First-principles data

crystal & symmetry & method & remark & energy relative to the composition-weighted average of SnBi$_2$PbO$_6$ and SnLa$_2$PbO$_6$ in their R3 forms [meV atom⁻¹] \\
\hline
SnLaBiPbO$_6$ & R3 & rMS-RPBEl & doubtful: it includes the strain energy of another functional's geometry & 16.88 \\